We ran SevenNet-0 (machine-learned potential) on ScPt2Zn (I-4m2) and found that its elastic stiffness constant C44 is 26.67 GPa, its VRH Poisson's ratio is 0.426, its longitudinal acoustic velocity (polycrystalline average) is 3.893 km/s, its polycrystalline transverse sound velocity is 1.398 km/s and its Debye temperature ΘD from the average sound velocity is 187.4 K.
We ran HSE06 on a Na dopant on a Cd site in cadmium tin phosphide chalcopyrite (on 1 of 10 sublattice sites) and found that its calculated largest gap near EF is 1.183 eV and its calculated HOMO-LUMO energy gap ΔEHL is 0.000 eV. Experiment gives undoped CdSnP2 (chalcopyrite, I-42d) a band gap of 1.17 eV (direct, lowest interband transition A).
We ran PBEsol on Rb substituting for K in KNaC2 (Pnma) (1 in 8) and found that its substitution energy is 0.12 eV.
When a tricobalt boride(100) slab (Pnma) (7.6 Å thick) is calculated with HSE06, the total magnetic moment per atom is 1.37 μ_B/atom.
We ran optB88-vdW on a Sc5SiSe4(100) slab (I4/m) (12.8 Å thick) and found that its average DOS within approximately ±0.2 eV of the Fermi level is 0.603 states/eV per atom.
When a Zn dopant on a Cu site (4-fold site) in Cu3InO6 (Cmmm) (on 1 of 9 sublattice sites) is calculated with HSE06, the average DOS within approximately ±0.4 eV of the Fermi level is 0.008 states/eV per atom, the total spin magnetic moment of the cell is 11 Bohr magnetons and the largest local magnetic moment (spin contribution) is 1.082 Bohr magnetons.
We ran HSE06 on KNa2Au3C6 (C2/m) and found that its calculated band gap is 2.18 eV.
We ran r2SCAN on the (100) surface of FePt2Ni (I-4m2) (7.4 Å film) and found that its γ_surf is 2.22 J/m^2.
We ran r2SCAN on Ca substituting for Yb (site 1 of 3) in Yb7Au3 (P63mc) (1 in 28) (remark: doubtful) and found that its substitution energy is 0.19 eV.
When a Cu2HgSiS4(100) slab (I-42m) (13.5 Å thick) is calculated with HSEsol+SOC (remark: doubtful: the gap is so narrow that the bands may be crossed or inverted), the calculated band gap is 0.12 eV.
We ran MS0 on a Rb2ZrCl2I4(001) slab (C2/m) (6.4 Å thick) (remark: doubtful: it includes the strain energy of another functional's geometry) and found that its γ_surf is 0.03 J/m^2.
We ran LDA on a Na dopant on an In site (7-fold site) in Pd3In7 (Im-3m) (on 1 of 28 sublattice sites) (remark: doubtful) and found that its average DOS within approximately ±0.4 eV of the Fermi level is 0.279 states/eV per atom.
We ran PBEsol on HfZr4BN4 (Cm) and found that its atomic volume is 12.2 Å3/atom.
When GeBiTe3 (P-31m) is calculated with r2SCAN+D3(BJ), the theoretical density is 6.474 g/cm^3, the mean NN distance is 2.670 Å, the a is 7.356 Å, the c is 7.273 Å and the average distance between Ge and its 4 nearest neighbours is 2.546 Å.
We ran PBEsol on a Zr dopant on a Ga site in L12 Fe3Ga (Pm-3m) (on 1 of 8 sublattice sites) and found that its average DOS within approximately ±0.4 eV of the Fermi level is 0.770 states/eV per atom, its spin polarisation of the electronic states near the Fermi level is -29.60 %, its total spin magnetic moment of the cell is 53.39 Bohr magnetons and its largest local magnetic moment (spin contribution) is 2.321 Bohr magnetons.
When SrCa2Mg3O6 (C2/m) is calculated with rigid-ion Morse (force field), the bulk modulus B is 120 GPa.
We ran LDA on PdAu4In (C2/m) and found that its average DOS within approximately ±0.2 eV of the Fermi level is 0.304 states/eV per atom.
We ran PBEsol on a S dopant on a N site (site 5 of 6) in BaWN3 (P1) (on 1 of 18 sublattice sites) and found that its substitution energy is 0.36 eV.
When a CoV(110) slab (Pm-3m) (8.1 Å thick) is calculated with optB88-vdW, the average DOS within approximately ±0.2 eV of the Fermi level is 1.216 states/eV per atom, the spin polarisation of the electronic states near the Fermi level is 36.53 % and the largest local magnetic moment (spin contribution) is 1.113 Bohr magnetons.
When Ba2MgS2I2 (I4/mmm) is calculated with N12, the electron effective mass m* is 0.52 mₑ.
When Ca2MgAsSb (Cmc2_1) is calculated with PET-OMat-S (machine-learned potential), the bulk modulus B is 40 GPa.
We ran r2SCAN on a neutral C-on-B antisite defect in UB2C (Pmma) (32-site supercell, all Δμ = 0 relative to the elemental phases) and found that its formation enthalpy is 1.16 eV.
We ran r2SCAN on a neutral Pd-on-Fe antisite defect (site 4 of 4) in Fe15Pd (Pm-3m) (32-atom simulation cell) and found that its average DOS within approximately ±0.4 eV of the Fermi level is 0.603 states/eV per atom, its spin polarisation of the electronic states near the Fermi level is -57.94 %, its total spin magnetic moment of the cell is 79.31 Bohr magnetons and its largest local magnetic moment (spin contribution) is 2.870 Bohr magnetons.
When the (101) surface of Rh5Pt2 (I4/mmm) (8.0 Å film) is calculated with SOGGA, the vacuum work function is 4.90 eV.